Calculated properties

## Li$_{3}$RhH$_{4}$ (space group Cmcm), Pt$_\text{Rh}$ defect, site fraction 1/8
PET-OMat-S (machine-learned potential) results
remark: doubtful: the cell isn't fully relaxed
substitution energy: -0.5 eV

## ZrTaC$_{2}$ (space group C2/m), (010) facet, 4.8 Å slab
DFT-PBEsol results
mean distance to the nearest neighbour: 2.179 Å
distance between the film's outermost nuclei: 3.353 Å
shortest distance between two atoms: 2.115 Å

## tetragonal WO$_{3}$ (space group P4/ncc), Ti$_\text{W}$ defect, site fraction 1/8
DFT-PBEsol results
remark: doubtful
substitution energy: 1.6 eV

## BaMg9Al3 (space group C2/m), Zn substituting for Mg (10-fold site), 1 in 36
HSEsol results
density of states within about 0.4 eV of the Fermi level: 0.354 states/eV per atom

## cubic K$_{2}$GeF$_{6}$, (111) facet, 14.2 Å slab
hybrid DFT (HSE06) results
surface energy: 0.1 J/m²

## ordered Cd$_{0.4}$Hg$_{0.4}$Zn$_{0.2}$S (space group I-4m2)
Stillinger-Weber (force field) results
remark: without LO-TO splitting
highest zone-center phonon frequency: 429 cm⁻¹

## LaNiPt$_{3}$Ga$_{6}$ (space group P-6m2)
DFT (r2SCAN) results
elastic constant C33: 183.7 GPa
elastic constant C44: 60.62 GPa
Poisson's ratio (Hill average): 0.343
longitudinal speed of sound in a polycrystal: 4.332 km/s
transverse speed of sound in a polycrystal: 2.119 km/s
elastic Debye temperature: 277.6 K

## NaHgF3 (space group R3c)
r2SCAN+D3(BJ)-ATM results
calculated smallest direct gap: 2.171 eV

## Sr$_{2}$Ni$_{2}$As$_{2}$N (space group C2/m)
PET-OMat-S (machine-learned potential) results
lowest optical phonon at the zone centre (negative if imaginary): 86.84 cm⁻¹

## Au3InSnBi (space group R3)
DFT (r2SCAN) results
lattice constant a: 6.585 Å
lattice constant c: 11.18 Å

## BaPdZnAl (space group R3m), (11-20) facet, 10.9 Å slab
DFT (r2SCAN) results
surface energy: 0.8 J/m²

## Ti$_{4}$Fe (space group I4/m), (100) facet, 3.5 Å slab
vdW-DF-cx results
calculated band gap: 0.0 eV